First-principles data

dissociative electron attachment to gas-phase PtBr3 yielding PtBr2⁻ + Br
functional: PBE0-D3(BJ)//ωB97X-D3(BJ)
remark: not checked against measurements
thermochemical threshold energy at 0 K: -1.79 eV

dissociative electron ionisation of an isolated TaF2Cl3 molecule into TaF2Cl2⁺, atomic chlorine and 2 outgoing electrons
functional: B2GP-PLYP-D3(BJ)//ωB97X-D3(BJ)
remark: not checked against measurements
thermochemical threshold energy at 0 K: 11.38 eV

dissociative electron ionisation of an isolated CCl2Br molecule into CClBr⁺, atomic chlorine and 2 outgoing electrons
functional: CCSD(T)//ωB97X-D3(BJ)
remark: not checked against measurements
thermochemical threshold energy at 0 K: 11.83 eV

gas-phase dissociative electron attachment e⁻ + PhNMe2 → C7H8N⁻ (SMILES C[N]c1ccccc1) + CH3, parent molecule: N,N-dimethylaniline
functional: PBE0-D3(BJ)//ωB97X-D3(BJ)
remark: not checked against measurements
thermochemical threshold energy at 0 K: 1.43 eV

the gas-phase dissociative electron attachment e⁻ + C2F5I → C2F5 + I⁻, parent molecule: pentafluoroiodoethane
functional: PBE0-D3(BJ)//ωB97X-D3(BJ)
remark: not checked against measurements
thermochemical threshold energy at 0 K: -0.83 eV

gas-phase dissociative ionization e⁻ + Mo(CO)(CNMe) → Mo(CNMe)⁺ + CO + 2 e⁻, CNMe: methyl isocyanide
functional: ωB97M-V//ωB97X-D3(BJ)
remark: not checked against measurements; a ground state's spin is unsure
thermochemical threshold energy at 0 K: 6.47 eV

gas-phase dissociative electron attachment e⁻ + Mg(NH2)(OtBu) → Mg(NH2)⁻ + OtBu
functional: PBE0-D3(BJ)//ωB97X-D3(BJ)
remark: not checked against measurements
thermochemical threshold energy at 0 K: 2.93 eV

gas-phase ion-pair formation e⁻ + GaH(OEt) → GaH⁻ + OEt⁺ (rearranged) + e⁻
functional: B2GP-PLYP-D3(BJ)//ωB97X-D3(BJ)
remark: not checked against measurements
thermochemical threshold energy at 0 K: 8.64 eV

gas-phase ion-pair formation e⁻ + Ge(SMe)4 → Ge(SMe)3⁺ + SMe⁻ + e⁻
functional: ωB97M-V//ωB97X-D3(BJ)
remark: not checked against measurements
thermochemical threshold energy at 0 K: 7.57 eV

electron-induced loss of a singly charged fluorine cation from gas-phase ClOF leaving neutral ClO and 2 free electrons
functional: r2SCAN-D4//ωB97X-D3(BJ)
remark: not checked against measurements
thermochemical threshold energy at 0 K: 19.21 eV

gas-phase ion-pair formation e⁻ + Co(OMe)2 → Co(OMe)⁻ + OCH3⁺ (rearranged) + e⁻
functional: r2SCAN-D4//ωB97X-D3(BJ)
remark: not checked against measurements
thermochemical threshold energy at 0 K: 10.07 eV

the gas-phase dissociative ionization e⁻ + HfCp(NMe2)2 → Hf(NMe2)2 + Cp⁺ + 2 e⁻
functional: r2SCAN-D4//ωB97X-D3(BJ)
remark: not checked against measurements
thermochemical threshold energy at 0 K: 12.59 eV

the gas-phase dissociative ionization e⁻ + VO(OH)3 → VO(OH)2⁺ + OH + 2 e⁻
functional: PBE0-D3(BJ)//ωB97X-D3(BJ)
remark: not checked against measurements
thermochemical threshold energy at 0 K: 12.77 eV

gas-phase dissociative electron attachment e⁻ + n-Si4H10 → SiH3SiH2SiH2SiH2⁻ + H, parent molecule: tetrasilane
functional: r2SCAN-D4//ωB97X-D3(BJ)
remark: not checked against measurements
thermochemical threshold energy at 0 K: 1.57 eV

gas-phase dissociative ionization e⁻ + Mo(NtBu)2(NH2)2 → Mo(NtBu)(NH2)2⁺ + NtBu + 2 e⁻
functional: B2GP-PLYP-D3(BJ)//ωB97X-D3(BJ)
remark: not checked against measurements
thermochemical threshold energy at 0 K: 11.33 eV

SiF2⁻ + SiH3O channel of dissociative attachment to SiF2(OSiH3) in the gas phase
functional: PBE0-D3(BJ)//ωB97X-D3(BJ)
remark: not checked against measurements
thermochemical threshold energy at 0 K: 3.18 eV

the gas-phase dissociative ionization e⁻ + BaMe2 → BaMe + CH3⁺ + 2 e⁻
functional: ωB97M-V//ωB97X-D3(BJ)
remark: not checked against measurements
thermochemical threshold energy at 0 K: 11.89 eV

S⁻ production by DEA to gas-phase FeS2 with FeS as the neutral fragment
functional: CCSD(T)//ωB97X-D3(BJ)
remark: not checked against measurements; a ground state's spin is unsure
thermochemical threshold energy at 0 K: 0.74 eV

gas-phase ion-pair formation e⁻ + GaMe(OH) → GaMe⁺ + OH⁻ + e⁻
functional: B2GP-PLYP-D3(BJ)//ωB97X-D3(BJ)
remark: not checked against measurements
thermochemical threshold energy at 0 K: 8.96 eV

gas-phase dissociative ionization e⁻ + BiPh2 → BiPh + Ph⁺ + 2 e⁻
functional: PBE0-D3(BJ)//ωB97X-D3(BJ)
remark: not checked against measurements
thermochemical threshold energy at 0 K: 10.46 eV

the gas-phase dissociative ionization e⁻ + α-terpinene → C7H9⁺ (SMILES CC1=CC=[C]CC1) + iPr + 2 e⁻, parent molecule: 1-isopropyl-4-methyl-1,3-cyclohexadiene
functional: ωB97M-V//ωB97X-D3(BJ)
remark: a ground state's spin is unsure
thermochemical threshold energy at 0 K: 11.60 eV

the gas-phase ion-pair formation e⁻ + ZrCl(OH) → ZrCl⁺ + OH⁻ + e⁻
functional: B2GP-PLYP-D3(BJ)//ωB97X-D3(BJ)
remark: not checked against measurements; a ground state's spin is unsure
thermochemical threshold energy at 0 K: 10.51 eV

gas-phase dissociative ionization e⁻ + SeH(OMe) → Se(OMe)⁺ + H + 2 e⁻
functional: ωB97M-V//ωB97X-D3(BJ)
remark: not checked against measurements
thermochemical threshold energy at 0 K: 11.66 eV

gas-phase electron-impact dissociative ionization VCl3(SH) + e⁻ → SH⁺ + VCl3 + 2e⁻
functional: r2SCAN-D4//ωB97X-D3(BJ)
remark: not checked against measurements
thermochemical threshold energy at 0 K: 13.00 eV